layered hexagonal AlN alloyed with B (16.7% of the cation sublattice), flat layers imposed, stress-free, one quasi-random Al40B8N48 cell / DFT-PBEsol (remark: not checked against measurements) / energy relative to the wurtzite phase: 281.4 meV per formula unit
wurtzite GaN [P63mc], Ga on the N site (Ga_N), charge +3, spin 1/2, about Cs symmetry, nucleus: Ga with 2 N at 2.13 Å and 3 Ga at 2.38 to 2.39 Å, part of the defect and with the most spin / PBEsol on HSE06 geometries (remark: this charge is never the stable one; the sign means little, as η is near 1) / quadrupole coupling eQVzz/h of ⁶⁹Ga: 27.4 MHz
amorphous InGaZnO4 quenched at 270 K/ps, Ga atom (bonded to 4 O; 3.58 Å from the defect) at an O vacancy holding one H (charge -1; as H on metal; the missing O was bonded to 2 In and 1 Ga; nearest metals Ga at 1.6 Å, In at 2.1 Å, In at 2.7 Å, Ga at 3.5 Å and Ga at 3.6 Å) / LAK on r²SCAN geometries (remark: such values missed their lab check; a learned potential made the glass; it may ionize in a larger cell; metals trap two of the electrons, and in HSE06 such forms are almost never as stable as charge +1) / quadrupole coupling C_Q of ⁷¹Ga: -9.0 MHz
the aqueous equilibrium [Ca(H2O)9]²⁺ + C5H7O2⁻ ⇌ [Ca(C5H7O2)(H2O)5]⁺ + 4 H2O, ligand, in any protonation state: acetylacetonate / r²SCAN-D4/SMD//B3LYP-D4 with no outer waters (remark: the same calculation in ωB97M-V/SMD missed its lab check; the method's mean absolute error on like measurements is 8.8 log units) / log10 of the binding constant at 25 °C: 12.4
wurtzite AlN [P63mc], substitutional B impurity at the Al site (B_Al), charge +1, spin 1/2, about Cs symmetry, nucleus: B with 3 N at 1.53 Å, part of the defect, 2.7 Å from the atom with the most spin / DFT-HSE06 / quadrupole coupling eQVzz/h of ¹¹B: 3.72 MHz / field-gradient asymmetry η: 0.00 / net spin on the atom (in its Voronoi cell): 0.002 electrons / net p spin on the atom (in its PAW sphere): -0.005 electrons
cubic AsGa [F-43m], substitutional C on the Ga site at the Ga-core 30° Shockley partial, Burgers vector 1/6⟨112⟩, line along ⟨110⟩, glide plane (111), core structure: glide set, with its core atoms paired along the line, one defect per 16.0 Å of line / DFT-r2SCAN (remark: this method missed its lab check in Si; includes the potential of a charged line, which depends on the cell) / binding energy to the dislocation (positive if they attract, charge +1): 1.33 eV
gas-phase dissociative ionization e⁻ + GaMe2(dmp) → GaMe(dmp) + CH3⁺ + 2 e⁻, dmp: 3-dimethylaminopropyl / PBE0-D3(BJ)//ωB97X-D3(BJ) (remark: not checked against measurements) / thermochemical threshold energy at 0 K: 13.20 eV
dissociation of adsorbed CH3OH into adsorbed CH2OH and H on the Al/Ni-terminated NiAl(110) surface / optB88-vdW//rev-vdW-DF2 (remark: the same calculation in rev-vdW-DF2 missed its lab check) / activation barrier from the adsorbed reactant: 1.49 eV / energy of the transition state relative to the gas-phase reactant: 0.74 eV
carbon-doped oxide (SiCOH) with one CH3 for every three Si (amorphous Si30C10O55H30 model), one N2 molecule, at one cell's bottleneck, centred 2.17 Å from the nearest atom of the undisturbed glass, closest contact N to H 2.44 Å / transition-state theory on r²SCAN+rVV10 (remark: not checked against measurements; the glass is a bond-switching model; what the saddle joins is unconfirmed; the barrier is only a lower bound for its path; uncertain by an order of magnitude or more; a real film may be far more permeable) / log10 of the permeability in mol/(m s Pa) (that cell's, dilute gas, 25 °C): -22.3 / log10 of the permeability in mol/(m s Pa) (that cell's, dilute gas, 200 °C): -19.5 / log10 of the permeability in mol/(m s Pa) (that cell's, dilute gas, 400 °C): -18.0
hexagonal OZn [P63mc], wurtzite structure, in tension along [0001], other stresses relaxed / DFT-r2SCAN / shortest Zn-O distance (among the unstrained crystal's neighbours, at the highest stress): 2 Å / longest Zn-O distance (among the unstrained crystal's neighbours, at the highest stress): 2.18 Å
amorphous 2:1:1 indium-gallium-zinc oxide, O atom (neighbours Zn at 1.83 Å (which has 3 O), In at 2.06 Å (5 O), In at 2.17 Å (6 O)), defect-free, quenched sample 1, 1 eV broadening, energy scale calibrated to ZnO's measured peak / r²SCAN with half a core hole (remark: not checked against measurements; a learned potential made the glass) / peak cross-section of the O K-edge absorption (1st of 3 peaks): 1.45 Mb / peak cross-section of the O K-edge absorption (2nd of 3 peaks): 0.71 Mb / peak cross-section of the O K-edge absorption (3rd of 3 peaks): 0.70 Mb
TaN(100) (cubic, clean, distorted), Cl atom (bonded to Al, and to Ta of the surface; one of 2 alike) of intact adsorbed AlCl3, coverage 0.65 per nm² / PBEsol ΔSCF on r²SCAN+rVV10 geometries (remark: its lab check passed, but had no case like this; the thin slab distorts; the surface is metastable, as it has a lower form; the slab is probably too thin, so it may be 0.4 eV off) / core-level Cl 2p3/2 binding energy (from the Fermi level, calibrated to one measured line): 200.39 eV
dissociation step *CH3NC(CH3)(O)O → *CH3C(O)O + *CH3N on the (111) facet of Cu / RPBE//rev-vdW-DF2 (remark: not checked against measurements) / reaction energy (each species adsorbed separately): -1.77 eV
substrate-free ultrathin HfO2 film (polar orthorhombic Pmn21 parent phase, (101) orientation, 5 cation layers), indexed on a 3.4 × 5.1 × 3.8 Å cell, bare, faces named by its polarization as cut / one-shot HSE06 on r²SCAN+rVV10 orbitals and geometries (remark: not checked against measurements; the film left that phase as it relaxed, and what it became depends on the search) / excess energy per surface area (mean of both faces, relative to the crystal): 1.259 J/m² / energy relative to the bulk monoclinic (P21/c) phase: 547.0 meV per cation
amorphous Ga-Zn oxide (Ga:Zn = 1:1), Ga atom (bonded to 4 O; 2.51 Å from the defect) at an O vacancy holding one H (charge +1; as H on metal; the missing O was bonded to 2 Ga and 2 Zn; nearest metals Ga at 1.8 Å, Zn at 2.0 Å, Ga at 2.5 Å, Zn at 2.7 Å and Zn at 2.9 Å) / DFT-r2SCAN (remark: not checked against measurements; a learned potential made the glass; without the cell's charged background, about 0.2 eV higher per unit of positive charge; with the core hole its sign may differ) / initial-state Ga 1s binding-energy shift (relative to its element's mean in the defect-free film): 0.23 eV / initial-state Ga 1s binding-energy shift (relative to the same atom without the defect): 0.16 eV
antipolar o-ZrO2 (Pbca) doped with 6.25 cat.% Gd and with F on 3.12% of the anion sites, stress-free, one quasi-random Zr30Gd2O62F2 cell / HSE06 on r²SCAN+rVV10 geometries (remark: not checked against measurements) / energy relative to the polar Pca21 phase: -3.1 meV per formula unit
H-elimination step cyclo[CH2CH2CH2CH2CH2CH2CH2CH2]* → cyclo[CH2CH2CH2CH2CH2CH2CH2CH]* + H* on an Ir(111) slab / harmonic transition-state theory on RPBE//rev-vdW-DF2 (remark: the reactant is unbound in this method, so this means little) / log10 of the forward rate constant in s⁻¹ (200 °C): 4.4 / log10 of the forward rate constant in s⁻¹ (300 °C): 5.8 / log10 of the forward rate constant in s⁻¹ (400 °C): 6.8
4H-CSi, substitutional Gd impurity at the Si site (Gd_Si), 4H polytype, quasi-cubic (k) Si site, charge -1, no free-carrier scattering, 1e20 defects/cm³ / PBEsol (partly with r²SCAN force constants) + T-matrix and Boltzmann transport (remark: the same calculation in r2SCAN missed its lab check on dopants that give free carriers; the defect's scattering is probably a little low; from a small supercell, whose images affect the defect strongly) / mean phonon-defect scattering rate from the force-constant change alone (2 THz): 0.78 ns⁻¹ / mean phonon-defect scattering rate from the force-constant change alone (3 THz): 5.2 ns⁻¹ / mean phonon-defect scattering rate from the force-constant change alone (4 THz): 34 ns⁻¹ / mean phonon-defect scattering rate from the force-constant change alone (6 THz): 270 ns⁻¹ / mean phonon-defect scattering rate from the force-constant change alone (8 THz): 110 ns⁻¹ / mean phonon-defect scattering rate from the force-constant change alone (12 THz): 50 ns⁻¹
Ruddlesden–Popper (RP) compound Sr3Ti2O7, (001) film at -2% biaxial strain, space group Ccce / r²SCAN+rVV10 (remark: not checked against measurements) / theoretical band gap: 2.53 eV
clean Pt(111), reaction hexyne → C6H9* + H* (by C-H scission; hexyne = 3-hexyne), 1.07 nm² cell / r²SCAN+rVV10 (remark: its electronic state is in doubt) / Bader charge of the reacting C atom at the transition state: -0.10 e / Bader charge of the reacting H atom at the transition state: 0.10 e
Si(001)-(2×1)-H surface, reaction SiHCl(g) + H* → SiH2Cl* (insertion in a surface bond) at a surface Si atom, 2.36 nm² cell / transition-state theory on r²SCAN+rVV10 (remark: not checked against measurements) / log10 of the rate constant of crossing the barrier in s⁻¹ (from the adsorbed state, 400 °C): 11.8 / log10 of the rate constant of crossing the barrier in s⁻¹ (from the adsorbed state, 600 °C): 12.0 / log10 of the rate constant of crossing the barrier in s⁻¹ (from the adsorbed state, 800 °C): 12.2 / log10 of the rate constant of crossing the barrier in s⁻¹ (from the adsorbed state, 1000 °C): 12.3
Si substituting for Co at the coincidence interface of Si-terminated CoSi2(111) with N-terminated wurtzite AlN(000-1), one antisite atom per 1.10 nm², matched at 9:13 surface cells, rotated by 13.9°, AlN strained by 0.7% and 0.7% / DFT-r2SCAN (remark: this method missed its lab check; an idealized interface, with no sites tried inside the AlN; the conductor would break within itself first) / Rice-Wang change in the work of separation per antisite atom (negative if embrittling) (antisite atom on the CoSi2 fracture surface): -0.75 eV / change in the work of separation per area (antisite atom on the CoSi2 fracture surface): -0.11 J/m²
individual Rh atom on an uncovered InP(110) substrate / transition-state theory on r²SCAN+rVV10 (remark: this method missed its lab check on barriers; it lies within the top layers, so is no ordinary adatom) / rate per path of hopping in the second easiest direction (25 °C): 7.4e-14 s⁻¹ / rate per path of hopping in the second easiest direction (100 °C): 9.6e-09 s⁻¹ / rate per path of hopping in the second easiest direction (250 °C): 0.0065 s⁻¹ / rate per path of hopping in the second easiest direction (400 °C): 11 s⁻¹
rock-salt TaC [Fm-3m], Ti on Ta's site / DFT-PBEsol (remark: not checked against measurements) / relaxation volume: -1.8 Å³ / slope of the formation energy with tensile biaxial strain in the (001) plane: 65 meV/% / slope of the formation energy with tensile strain under uniaxial stress along [100]: 28 meV/%